Calculated properties

When a nearest-neighbor N_O–H_i pair in Si2N2O (Cmc21) (in its lowest form at each charge) is calculated with HSE06 (remark: the pair may not be bound; not checked against measurements), the V_rel (q = -2, EF = VBM) is 10.5 Å^3, the relaxation volume for q = -2, EF at the CBM is -8.0 Å^3, the formation energy shift per percent of tensile biaxial (001) strain, q = -2, at EF = EV is -220 meV/% and the strain derivative of the defect formation energy under uniaxial tension along [100], charge state -2, Fermi level at the VBM is -177 meV/%. We ran r2SCAN on C on Al's site next to Si on Al's site in alpha-Al2O3 (R-3c) (in its lowest form at each charge) (remark: not checked against measurements) and found that its V_rel (q = +2, EF = VBM) is -1.1 Å^3, its relaxation volume for q = +2, EF at the CBM is 14.8 Å^3, its formation energy shift per percent of tensile biaxial (001) strain, q = +2, at EF = EV is 328 meV/% and its strain derivative of the defect formation energy under uniaxial tension along [100], charge state +2, Fermi level at the VBM is 116 meV/%. We ran DD-r2SCAN on a nearest-neighbor Si_Hf–W_Hf pair in HfZrO4 (Pc) (an ordered alloy, in its lowest form at each charge) (remark: not checked against measurements) and found that its relaxation volume ΔV_rel of the 0 charge state is -0.4 Å^3. When a nearest-neighbor F_O–Ge_Y pair in C-type Y2O3 (in its lowest form at each charge) is calculated with HSE06 (remark: not checked against measurements), the relaxation volume ΔV_rel of the 0 charge state is 5.3 Å^3, the (dE_f/dε_∥)_min over orientations, (001) biaxial strain, tension positive, q = 0 is -59 meV/%, the largest (most positive or least negative) strain derivative of the formation energy among defect orientations, (001) biaxial tension, q = 0 is -33 meV/%, the minimum ∂E_form/∂ε over orientations, uniaxial tension along [110] with lateral relaxation, charge state 0 is -42 meV/% and the dE_f/dε for uniaxial stress ∥ [110] (ε > 0 in tension, q = 0, max. over orientations) is -3 meV/%. When a nearest-neighbor Al_Si–P_C pair in 4H-SiC (in its lowest form at each charge) is calculated with DD-r2SCAN (remark: not checked against measurements), the relaxation volume ΔV_rel of the 0 charge state is 14.7 Å^3, the strain derivative of the formation energy in charge state 0 under tensile biaxial strain in the (001) plane is -426 meV/% and the ∂E_form/∂ε for [100] uniaxial loading with free lateral relaxation, tensile strain positive, charge 0 is -170 meV/%. When a Ru_Ga center in zinc-blende GaAs (F-43m) (in its lowest form at each charge) is calculated with DD-r2SCAN, the V_rel (q = +1, EF = VBM) is -2.5 Å^3, the relaxation volume for q = +1, EF at the CBM is 15.7 Å^3, the formation energy shift per percent of tensile biaxial (001) strain, q = +1, at EF = EV is 13 meV/% and the strain derivative of the defect formation energy under uniaxial tension along [110], charge state +1, Fermi level at the VBM is 7 meV/%. We ran HSE06 on a nearest-neighbor Na_Mg–Sc_Mg pair in MgO (Fm-3m) (in its lowest form at each charge) (remark: not checked against measurements) and found that its relaxation volume ΔV_rel of the 0 charge state is 8.4 Å^3, its (dE_f/dε_∥)_min over orientations, (001) biaxial strain, tension positive, q = 0 is -122 meV/%, its largest (most positive or least negative) strain derivative of the formation energy among defect orientations, (001) biaxial tension, q = 0 is -112 meV/%, its minimum ∂E_form/∂ε over orientations, uniaxial tension along [110] with lateral relaxation, charge state 0 is -58 meV/% and its dE_f/dε for uniaxial stress ∥ [110] (ε > 0 in tension, q = 0, max. over orientations) is -53 meV/%. When a nearest-neighbor S_Si–Ni_i pair in Si-I (in its lowest form at each charge) is calculated with r2SCAN, the V_rel (q = +1, EF = VBM) is 6.0 Å^3, the relaxation volume for q = +1, EF at the CBM is 3.1 Å^3, the lowest (most negative or least positive) strain derivative of the formation energy among defect orientations, (001) biaxial tension, charge state +1, Fermi level at the valence band maximum is -77 meV/%, the upper bound over defect orientations of the formation energy change per unit tensile biaxial strain in the (001) plane, charge +1, Fermi level at VBM is 2 meV/%, the lowest slope of formation energy vs. tensile strain among defect orientations, uniaxial stress along [110], charge +1, Fermi level at the valence band maximum is -73 meV/% and the maximum strain derivative of the defect formation energy over orientations, uniaxial tension along [110], charge state +1, Fermi level at the VBM is 7 meV/%. We ran r2SCAN on an I_i center in TiSi (Pnma) (most stable site, I takes a site of Si and pushes that atom out, I next to 7 Ti and 4 Si, host Si displaced off the lattice sites) (remark: rough, from a coarse k-mesh) and found that its Ω_rel is 30.8 Å^3. When a nearest-neighbor Be_C–Ge_C pair in diamond (C) (in its lowest form at each charge) is calculated with HSE06 (remark: the pair may not be bound), the V_rel (q = -2, EF = VBM) is 14.2 Å^3, the relaxation volume for q = -2, EF at the CBM is 12.5 Å^3, the formation energy shift per percent of tensile biaxial (001) strain, q = -2, at EF = EV is -735 meV/%, the lowest slope of formation energy vs. tensile strain among defect orientations, uniaxial stress along [110], charge -2, Fermi level at the valence band maximum is -375 meV/% and the maximum strain derivative of the defect formation energy over orientations, uniaxial tension along [110], charge state -2, Fermi level at the VBM is -352 meV/%. When Ca on Ga's site next to Zr on Ga's site in β-Ga2O3 (C2/m) (in its lowest form at each charge) is calculated with DD-r2SCAN (remark: not checked against measurements), the V_rel (q = +1, EF = VBM) is 22.0 Å^3 and the relaxation volume for q = +1, EF at the CBM is 29.2 Å^3. We ran HSE06 on Sn on Hf's site next to W on Hf's site in monoclinic HfO2 (P21/c) (in its lowest form at each charge) (remark: not checked against measurements) and found that its V_rel (q = +2, EF = VBM) is -3.3 Å^3, its relaxation volume for q = +2, EF at the CBM is -3.2 Å^3, its formation energy shift per percent of tensile biaxial (001) strain, q = +2, at EF = EV is 214 meV/% and its strain derivative of the defect formation energy under uniaxial tension along [100], charge state +2, Fermi level at the VBM is 106 meV/%. We ran r2SCAN on Cl diffusing interstitially in RuTi (Pm-3m) (at the highest saddle for diffusion in three dimensions, Cl next to 3 Ru and 2 Ti) (remark: rough, from a coarse k-mesh) and found that its Ω_rel is 22.7 Å^3. We ran DD-r2SCAN on a nearest-neighbor F_O–Ge_Si pair in α-quartz SiO2 (P3221) (in its lowest form at each charge) (remark: not checked against measurements) and found that its relaxation volume ΔV_rel of the 0 charge state is 20.9 Å^3. We ran r2SCAN on S migration by the interstitial mechanism in ZrSi2 (Cmcm) (at rest S takes a site of Si and pushes that atom out, at the highest saddle for diffusion along [100], S next to 4 Si and 3 Zr, host Si displaced off the lattice sites) (remark: rough, from a coarse k-mesh) and found that its Ω_rel is 20.7 Å^3. We ran HSE06 on Be on Al's site next to a vacancy of As in zinc-blende AlAs (F-43m) (in its lowest form at each charge) (remark: not checked against measurements) and found that its relaxation volume ΔV_rel of the 0 charge state is -22.3 Å^3, its strain derivative of the formation energy in charge state 0 under tensile biaxial strain in the (001) plane is 111 meV/%, its minimum ∂E_form/∂ε over orientations, uniaxial tension along [110] with lateral relaxation, charge state 0 is 20 meV/% and its dE_f/dε for uniaxial stress ∥ [110] (ε > 0 in tension, q = 0, max. over orientations) is 88 meV/%. When a nearest-neighbor Cl_O–Cl_O pair in cuprite Cu2O (in its lowest form at each charge) is calculated with r2SCAN (remark: not checked against measurements), the V_rel (q = -1, EF = VBM) is -9.7 Å^3 and the relaxation volume for q = -1, EF at the CBM is -12.6 Å^3. When Sb on Sn's site next to a vacancy of Sn in rutile SnO2 (P42/mnm) (in its lowest form at each charge) is calculated with HSE06 (remark: not checked against measurements), the V_rel (q = -2, EF = VBM) is 5.1 Å^3 and the relaxation volume for q = -2, EF at the CBM is -12.6 Å^3. We ran DD-r2SCAN on Rh on In's site in zinc-blende InP (F-43m) (in its lowest form at each charge) (remark: the spin is unsure) and found that its relaxation volume ΔV_rel of the 0 charge state is -16.0 Å^3, its (dE_f/dε_∥)_min over orientations, (001) biaxial strain, tension positive, q = 0 is -3 meV/%, its largest (most positive or least negative) strain derivative of the formation energy among defect orientations, (001) biaxial tension, q = 0 is 99 meV/%, its minimum ∂E_form/∂ε over orientations, uniaxial tension along [110] with lateral relaxation, charge state 0 is -2 meV/% and its dE_f/dε for uniaxial stress ∥ [110] (ε > 0 in tension, q = 0, max. over orientations) is 49 meV/%. We ran DD-r2SCAN on S on P's site in zinc-blende GaP (F-43m) (in its lowest form at each charge) (remark: not checked against measurements) and found that its V_rel (q = +1, EF = VBM) is 2.0 Å^3, its relaxation volume for q = +1, EF at the CBM is -0.8 Å^3, its formation energy shift per percent of tensile biaxial (001) strain, q = +1, at EF = EV is -13 meV/% and its strain derivative of the defect formation energy under uniaxial tension along [110], charge state +1, Fermi level at the VBM is -7 meV/%. We ran HSE06 on interstitial Be in zinc-blende ZnS (F-43m) (in the lowest form on its migration path) (remark: not checked against measurements) and found that its V_rel (q = +2, EF = VBM) is 18.5 Å^3 and its relaxation volume for q = +2, EF at the CBM is 38.8 Å^3. We ran HSEsol on a nearest-neighbor Ta_Zr–Y_Zr pair in monoclinic ZrO2 (in its lowest form at each charge) (remark: not checked against measurements) and found that its V_rel (q = -1, EF = VBM) is 5.4 Å^3 and its relaxation volume for q = -1, EF at the CBM is 4.3 Å^3. When Re on Ge's site in diamond-cubic Ge (Fd-3m) (in its lowest form at each charge) is calculated with r2SCAN, the relaxation volume ΔV_rel of the 0 charge state is 0.4 Å^3, the (dE_f/dε_∥)_min over orientations, (001) biaxial strain, tension positive, q = 0 is -8 meV/%, the largest (most positive or least negative) strain derivative of the formation energy among defect orientations, (001) biaxial tension, q = 0 is 8 meV/%, the minimum ∂E_form/∂ε over orientations, uniaxial tension along [110] with lateral relaxation, charge state 0 is -4 meV/% and the dE_f/dε for uniaxial stress ∥ [110] (ε > 0 in tension, q = 0, max. over orientations) is 4 meV/%. When a Zr_i center in zinc-blende BAs (in the lowest form on its migration path) is calculated with PBEsol (remark: not checked against measurements), the relaxation volume ΔV_rel of the 0 charge state is 27.6 Å^3.